DFT results

clean TiN(100) surface, reaction IMe → C5H8N2* (in which its C bonds to the surface's N; IMe = 1,3-dimethylimidazol-2-ylidene), 10 Pa gas pressure, 1.16 nm² cell | transition-state theory on optB88-vdW//r2SCAN+rVV10 (remark: r2SCAN+rVV10 missed its lab check on sticking probabilities; the product can fall back, so it assumes a further step that takes 1 s) | log10 of the net rate per site in s⁻¹ at 150 °C, ignoring competing reactions -4.7 | log10 of the net rate per site in s⁻¹ at 250 °C, ignoring competing reactions -4.3 | log10 of the net rate per site in s⁻¹ at 350 °C, ignoring competing reactions -5.7 | log10 of the net rate per site in s⁻¹ at 450 °C, ignoring competing reactions -7.0
pristine W(110), reaction MoOCl4 → MoOCl3* + Cl* at a full inhibitor layer of butanethiol (bound by BuSH → C4H9* + S* + ½ H2; 2.7 per nm²), less one molecule per cell,, 10 Pa gas pressure, 1.48 nm² cell | transition-state theory on r2SCAN+rVV10 (remark: not checked against measurements; other bonds change too; the product can fall back, so it assumes a further step that takes 1 s; with estimated vibrations) | log10 of the net rate per site in s⁻¹ at 250 °C, ignoring competing reactions 4.1 | log10 of the net rate per site in s⁻¹ at 400 °C, ignoring competing reactions 3.9 | log10 of the net rate per site in s⁻¹ at 550 °C, ignoring competing reactions 3.4
amorphous Al2O3 with 7.2 OH per nm², reaction O-[C4H12NSi]* + MoCl5 → O-MoCl4* + [C4H12NSi]Cl at a full inhibitor layer of bis(dimethylamino)dimethylsilane (bound by SiMe2(NMe2)2 + H* → SiC4H12N* + C2H7N; 1.8 per nm²), 1.11 nm² cell, gas at 10 Pa | transition-state theory on r2SCAN+rVV10 (remark: not checked against measurements; an unconfirmed saddle; one patch of a glass that a learned potential made; other bonds change too; the slab has a lower form; with estimated vibrations) | log10 of the net rate per site in s⁻¹ at 250 °C, ignoring competing reactions -7.1 | log10 of the net rate per site in s⁻¹ at 400 °C, ignoring competing reactions -6.0 | log10 of the net rate per site in s⁻¹ at 550 °C, ignoring competing reactions -5.4
methylated amorphous SiO2 as a model for SiOCH, with 2.8 Si–CH3 nm⁻² and 1.4 OH nm⁻², reaction [C4H12NSi]* + RuCpEt(CO)2 → [C4H12NSi]Ru(C5H5)Et(CO)* + CO (RuCpEt(CO)2 = dicarbonyl(cyclopentadienyl)(ethyl)ruthenium) at a full inhibitor layer of bis(dimethylamino)dimethylsilane (bound by SiMe2(NMe2)2 + H* → SiC4H12N* + C2H7N; 0.7 per nm²), 10 Pa gas pressure, 1.45 nm² cell | transition-state theory on rev-vdW-DF2//r2SCAN+rVV10 (remark: not checked against measurements; from a constrained structure, not a true saddle; one patch of a glass that a learned potential made; the slab may have a lower form; with estimated vibrations) | log10 of the net rate per site in s⁻¹ at 150 °C, ignoring competing reactions -24.4 | log10 of the net rate per site in s⁻¹ at 250 °C, ignoring competing reactions -20.0 | log10 of the net rate per site in s⁻¹ at 350 °C, ignoring competing reactions -17.1
Cu2O(100) with bridging OH at an areal density of 5.6/nm², standing in for copper's native oxide, reaction HfCp(OMe)3 → Hf(C5H5)(OMe)2* + OMe* (with one of the surface's OH pulled off it and onto the Hf, so that the unit has no bond to the surface; HfCp(OMe)3 = (cyclopentadienyl)trimethoxohafnium), 10 Pa gas pressure, 1.43 nm² cell | transition-state theory on optB88-vdW//r2SCAN+rVV10 (remark: r2SCAN+rVV10 missed its lab check on sticking probabilities; a product has no bond to the surface, and might desorb; the product can fall back, so it assumes a further step that takes 1 s; with estimated vibrations) | log10 of the net rate per site in s⁻¹ at 150 °C, ignoring competing reactions -2.6 | log10 of the net rate per site in s⁻¹ at 250 °C, ignoring competing reactions -5.5 | log10 of the net rate per site in s⁻¹ at 350 °C, ignoring competing reactions -7.4 | log10 of the net rate per site in s⁻¹ at 450 °C, ignoring competing reactions -8.8
pristine Ru(0001), reaction Ru(dmpd)2 → C14H21Ru* + H* (by C-H scission; Ru(dmpd)2 = bis(2,4-dimethylpentadienyl)ruthenium) at a full inhibitor layer of acetylacetone (enol) (bound by Hacac → C5H7O2* + ½ H2; 2.5 per nm²), less one molecule per cell,, 10 Pa gas pressure, 1.57 nm² cell | transition-state theory on optB88-vdW//r2SCAN+rVV10 (remark: not checked against measurements; assumes that the H is carried off; with estimated vibrations) | log10 of the net rate per site in s⁻¹ at 150 °C, ignoring competing reactions 2.3 | log10 of the net rate per site in s⁻¹ at 250 °C, ignoring competing reactions 1.4 | log10 of the net rate per site in s⁻¹ at 350 °C, ignoring competing reactions 0.7
pristine Co(0001), reaction Ru(tmm)(CO)3 → Ru(tmm)(CO)2* + CO* (Ru(tmm)(CO)3 = tricarbonyl(trimethylenemethane)ruthenium) at a full inhibitor layer of (dimethylamino)trimethylsilane (bound by SiMe3(NMe2) → SiC5H14N* + ½ H2; 2.0 per nm²), 10 Pa gas pressure, 1.47 nm² cell | transition-state theory on rev-vdW-DF2//r2SCAN+rVV10 (remark: not checked against measurements; from a constrained structure, not a true saddle; the inhibitors move aside, over an unknown barrier; the top may be a constrained point on the way into the layer; with estimated vibrations) | log10 of the net rate per site in s⁻¹ at 150 °C, ignoring competing reactions -0.6 | log10 of the net rate per site in s⁻¹ at 250 °C, ignoring competing reactions -0.9 | log10 of the net rate per site in s⁻¹ at 350 °C, ignoring competing reactions -1.0
OH- and NH-terminated β-Si3N4(0001) (6.0 OH/nm², 6.0 NH/nm²), reaction O-H* + Ru(EtCp)(dmpd) → O-Ru(dmpd)* + EtCpH (Ru(EtCp)(dmpd) = (2,4-dimethylpentadienyl)(ethylcyclopentadienyl)ruthenium), 10 Pa gas pressure, 1.50 nm² cell | transition-state theory on rev-vdW-DF2//r2SCAN+rVV10 (remark: this method missed its lab check on sticking probabilities; the slab has a lower form; with estimated vibrations) | log10 of the net rate per site in s⁻¹ at 150 °C, ignoring competing reactions -17.6 | log10 of the net rate per site in s⁻¹ at 250 °C, ignoring competing reactions -14.2 | log10 of the net rate per site in s⁻¹ at 350 °C, ignoring competing reactions -11.9 | log10 of the net rate per site in s⁻¹ at 450 °C, ignoring competing reactions -10.3